First-principles data

At the r²SCAN level, orthorhombic La3Si3Sb [Immm] shows a volume per atom of 28.3 Å³ per atom.
At the r²SCAN level, hexagonal WHf6Sb2 [P-62m] shows an E_form of -0.32 eV atom⁻¹.
At the r²SCAN level, tetragonal Nb11O50As9 [P-4] shows a net magnetic moment μ of 0.00 μB per atom.
At the r²SCAN level, orthorhombic Ni8Mn7TaAs8 [Pmm2] shows a crystal density of 7.56 g/cm3, an energy relative to competing phases of 9 meV/atom, a cohesive energy (E_coh) of 4.20 eV atom⁻¹ and a N(EF) of 0.23 per eV per atom.
According to HSE06, monoclinic BaS3O9 [P2/c] has a calculated electronic band gap of 4.57 eV.
At the r²SCAN level, monoclinic Ba3O4 [P21/c] shows a volume per atom of 19.4 Å³ per atom.
According to r²SCAN, trigonal ScZn2LiS4 [P-3m1] has a rigidity modulus of 31 GPa and a Young's modulus of 80 GPa.
At the r²SCAN level, a (332)-oriented tetragonal TcSnO4 surface [I41md] shows a surface energy σ of 1.68 J m-2.